- MoCl$_4$/Si-terminated Mo$_3$Si(110) with an I precoverage of 5.9 nm⁻², 1.35 nm² cell: rev-vdW-DF2 longest Mo-Cl bond length within the adsorbate 2.27 Å